Calculated properties

According to HSE06+D3(BJ), an O vacancy near the interface of amorphous Al2O3 on monolayer MoS2 (6.3 Å into the amorphous Al2O3 from interface 2, at a site bonded to 3 Al, Fermi level at the VBM of monolayer MoS2, against O2 molecules) (remark: one site in one model; includes a wider rearrangement of the stack; not converged with the cell's size; a lower structure may be missing; not checked against measurements) has a defect formation energy E_f for q = +2 of -1.09 eV. According to rev-vdW-DF2, Ni(CH3C(O)CHC(CH2)O) adsorbed at the (100) face of NiAl with Al termination (remark: this method missed its lab check) has an E_f (vs. Ni(s), CH4(g), H2O(g), H2(g)) of 1.57 eV. According to r²SCAN+rVV10//rev-vdW-DF2, NiCl/Si-terminated NiSi2(111) with an Ni precoverage of 15.6 nm⁻² (slab area 1.15 × 10⁻¹⁴ cm² per cell) (remark: the same calculation in rev-vdW-DF2 missed its lab check on clean surfaces) has a formation energy (reference species: Ni(s), HCl(g), H2(g)) of -0.97 eV and a coverage-induced change in adsorption energy from the clean surface (positive if weaker) of 0.45 eV. According to HISS, interstitial Cl in amorphous Ga-Zn-O with an Ga/Zn atomic ratio of 1/5 (site where it sits as a chloride ion in charge state -1, Cl bonded to two Zn atoms at 2.35 and 2.47 Å, E_F at the CBM, relative to ½Cl2) (remark: a learned potential made the glass; not checked against measurements; one site in one model; includes a lasting rearrangement of the glass) has an E^f (q = -1) of -1.11 eV. At the r²SCAN level, interstitial-type H defect near the boundary of non-crystalline La2O3 on non-crystalline HfO2 (d = 6.3 Å from interface 2 into a-La2O3, bonding: 1 O (q = +1), 4 La (q = -1), E_F = VBM of a-La2O3, reference: molecular H2) (remark: one site in one model; not checked against measurements) shows a defect formation energy E_f for q = +1 of -2.47 eV. According to RPBE//rev-vdW-DF2, AlHCl adsorbate on Al/Cu-terminated η2-CuAl(001) slab (axes b < c < a) (remark: the same calculation in rev-vdW-DF2 missed its lab check) has a formation energy relative to Al(s) and HCl(g) of -1.57 eV. According to RPBE//rev-vdW-DF2, Hf(NH2)Br4 adsorbed on Hf/N-terminated HfN(100) (remark: the same calculation in rev-vdW-DF2 missed its lab check) has an E_f (vs. Hf(s), HBr(g), NH3(g), H2(g)) of -9.12 eV. According to r²SCAN, interstitial H near the interface of SiO2 on Si0.75Ge0.25(001) strained to Si (1.0 Å into the amorphous SiO2 from interface 2, bonded to 1 O at charge +1, bonded to 1 Si at charge -1, Fermi level at the VBM of Si0.75Ge0.25, against H2 molecules) (remark: one site in one model; not checked against measurements) has a defect formation energy E_f for q = +1 of 0.92 eV and a defect formation energy E_f for q = -1 of 1.69 eV.